First-principles data

crystal & symmetry & case & functional & remark & result \\
\hline
gaseous Ti(NMe2)4 & - & name: tetrakis(dimethylamido)titanium (TDMAT) & PBE0-D3(BJ)//ωB97X-D3(BJ) & not checked against measurements & first vertical ionization energy 7.12 eV; IE_ad 6.64 eV; EA (adiabatic) 0.37 eV; E(neutral) − E(anion) at the anion's equilibrium geometry 0.86 eV \\
thermal ALD recipe for IrSi (pulse order: IrCl(CO)$_3$, SiH$_3$CH$_3$) on IrSi(011) with Si surface termination (b < a < c cell) & - & doses: 10 Pa for 2 s then 100 Pa for 10 s, with 5 s purges & a mean-field microkinetic model on RPBE//rev-vdW-DF2 (worse than guessing on published processes) & this model missed its lab check; growth from the precursor alone may be false; the model has no sink for the precursor's carbon, so any that stays limits growth; some by-products' volatility is assumed; self-limited growth, with solid C favoured & net Ir GPC at 200 °C 2.1 atoms/nm²; net Si GPC at 200 °C 1.9 atoms/nm² \\
rutile TiO2 with 1 Sc for Ti and 1 Sb for Ti in 8 formula units & - & lowest arrangement found, stress-free, space group C2/m, the ideal rutile cell's axes a ≤ b & DFT (LDA) & the same calculation in r2SCAN+rVV10 missed its lab check; undoped rutile TiO2 comes out much too soft & wavenumber of the soft transverse optical phonon polarised along a 117 1/cm; soft-mode frequency (E ∥ b) 117 1/cm; frequency of the c-polarised soft phonon 88 1/cm; relative contribution of the soft mode to the lattice dielectric constant along a 0.23; relative contribution of the soft mode to the lattice dielectric constant along b 0.23; relative contribution of the soft mode to the lattice dielectric constant along c 0.79 \\
SiC & No. 186 & C_i at the 90° Si-core Shockley partial in the basal plane, 4H polytype, Burgers vector 1/3⟨1-100⟩, line along ⟨11-20⟩, glide plane (0001), core structure: glide set, with the double-period reconstruction, one defect per 12.3 Å of line & HSE06 on r2SCAN geometries & the same calculation in r2SCAN missed its lab check in Si; the core shifts or is rebuilt, so it depends on the defects' spacing & defect–dislocation binding energy for q = 0, positive for attraction 3.73 eV; defect–dislocation binding energy for q = +2, positive for attraction 3.65 eV; defect–dislocation binding energy for q = +1, positive for attraction 3.75 eV; defect–dislocation binding energy for q = -1, positive for attraction 4.04 eV; defect–dislocation binding energy for q = -2, positive for attraction 4.14 eV \\
monoclinic HfO2 & P21/c & Cr on Hf's site, in its lowest form at each charge & DD-r2SCAN & the supercell may bias an open shell's anisotropy; not checked against measurements & P$_{min}$ (q = -1, E$_F$ at VBM), lowest principal value of the elastic dipole tensor P$_{ij}$ (P > 0 for expansion) -10.5 eV; median eigenvalue of P$_{ij}$ for q = -1 and E$_F$ = E$_v$ (positive = lattice expansion) -2.0 eV; largest principal value of the elastic dipole tensor in charge state -1 with the Fermi level at the VBM (positive for lattice expansion) 1.7 eV \\
a-InGaZnO$_4$ (cooling rate 270 K/ps) & - & O atom (neighbours Ga at 1.84 Å (which has 4 O), Zn at 1.94 Å (4 O), In at 2.06 Å (5 O); 2.64 Å from the defect) at an O vacancy holding one H (charge +1; as H on metal; the missing O was bonded to 1 In and 3 Zn; nearest metals Zn at 1.9 Å, Zn at 1.9 Å, Zn at 2.3 Å, In at 2.4 Å and Ga at 3.6 Å) & HSE06 ΔSCF on r2SCAN geometries & not checked against measurements; a learned potential made the glass; without the cell's charged background, about 0.2 eV higher per unit of positive charge & O 1s binding energy relative to the average for oxygen in the defect-free film 0.62 eV \\
bare Mo(110) & - & H2O adsorbed on a full inhibitor layer of trimethoxy(propyl)silane (bound by Si(nPr)(OMe)3 → SiC5H13O2* + CH2O* + ½ H2; 2.0 per nm²), 1.54 nm² cell & RPBE//r2SCAN+rVV10 & r2SCAN+rVV10 missed its lab check on layers' densities and losses & molecular adsorption energy (negative if bound) 0.41 eV \\
BaAl$_2$ & No. 227 & geometry optimized at the r²SCAN level & r2SCAN + Boltzmann transport with a constant relaxation time & this method missed its lab check on Hall coefficients for a constant mean free path; the mean Hall coefficient's sign depends on the scattering that is assumed & ordinary low-field Hall coefficient R$_H$ at 295 K (negative for electrons) -0.377 ×10⁻¹⁰ m³/C \\
two-atom system of uncharged O and Pt in free space & - & lowest-energy state found, with respect to the isolated atoms & scalar-relativistic LDA & not checked against measurements; lacks spin-orbit coupling, which matters here & interaction potential at an internuclear distance of 0.8 Å 155.8 eV; interaction potential at an internuclear distance of 0.9 Å 88.63 eV; interaction potential at an internuclear distance of 1 Å 49.38 eV; interaction potential at an internuclear distance of 1.1 Å 25.64 eV; interaction potential at an internuclear distance of 1.2 Å 11.18 eV; interaction potential at an internuclear distance of 1.3 Å 2.574 eV \\
reaction Mo(N(CH3)2)(NH)* → Mo(HN(CH3)2)N* on Mo/N-terminated β-Mo2N(001) & - & - & rev-vdW-DF2 & this method missed its lab check & reaction barrier measured from the adsorbed reactant 2.21 eV \\
product adduct in the gas-phase ligand-exchange reaction of IrF$_6$ with AlH(CH$_3$)$_2$ to give IrHF$_5$ and Al(CH$_3$)$_2$F & - & spin multiplicity 4 & ωB97X-D3(BJ) & - & entropy change from the isolated reactants at 298 K and 1 bar -123.4 J/(mol K); F–Al bond length for the shorter additional bond between the two reactants 1.78 Å; Mayer BO (F-Al, shorter additional reactant–reactant bond) 0.70; F–Al bond length for the longer additional bond between the two reactants 1.92 Å; F–Al Mayer bond order (longer extra bond linking the reactants) 0.48; Hirshfeld charge of the first reactant fragment -0.50 e \\
InP & No. 216 & 1/2[1-10](111) slip, shuffle-set slip, 2×10²⁰ valence-band holes per cubic centimeter & LDA on r2SCAN geometries & not checked against measurements & unstable stacking energy, atoms relaxed laterally as well as along the fault normal 821 mJ/m² \\
interfacial W in the Ru(0001)/Ti-TiN(111) coincidence interface (Ti-terminated TiN) & - & solute coverage 1 atom per 1.01 nm², 16:13 coincidence cell, 13.9° rotation, TiN strained 0.3% and 0.3% & RPBE & the same calculation in r2SCAN missed its lab check; an idealized interface, with no sites tried inside the TiN; the conductor would break within itself first & ΔW$_{sep}$ per solute atom (Rice-Wang), solute on the Ru fracture surface, negative for embrittlement -0.30 eV \\
the reaction cyclo[CH2CH2CH2CH2CH2CH2CH2CH]* → cyclo[CH2CH2CH2CH2CH2CH2CHCH]* + H* on Ru(0001) & - & - & r2SCAN+rVV10//rev-vdW-DF2 & the same calculation in rev-vdW-DF2 missed its lab check & reaction barrier measured from the adsorbed reactant 0.13 eV \\
a-InGaZnO (In:Ga:Zn = 4:1:1) & - & Ga atom (bonded to 5 O; 3.95 Å from the defect) at an O vacancy holding one H (charge +1; as H on metal; the missing O was bonded to 3 In and 1 Ga; nearest metals In at 2.1 Å, Ga at 2.2 Å, In at 2.3 Å, In at 2.7 Å and Zn at 3.0 Å) & DFT-r2SCAN & such values missed their lab check; a learned potential made the glass & nuclear quadrupole coupling constant C_Q of ⁷¹Ga 10.1 MHz; asymmetry parameter η of the electric field gradient tensor 0.50 \\
Si-doped InGaZnO$_4$ (R3m, 11.1% of Ga sites substituted, 1.4×10²¹ cm⁻³) & - & Ga and Zn ordered into separate layers, periodic impurities in the neutral charge state, lattice vectors from r2SCAN before doping, SOC off & LAK on r2SCAN geometries & not checked against measurements & E$_F$ relative to the CB edge (undoped host, equal number of excess electrons, jellium countercharge) 1.312 eV \\